crystal & space group & theory & formation energy [eV/atom] \\
\hline
Cd$_{2}$Sr$_{3}$Li$_{5}$ & P4/mbm & r2SCAN+rVV10 & -0.12 \\
Fe$_{31}$Ba & Fm$\bar{3}$m & r²SCAN & 0.16 \\
Cd2Ru3O8 & C2/m & r²SCAN & -1.15 \\
RuCuGe24Si32P6 & P1 & r²SCAN & 0.02 \\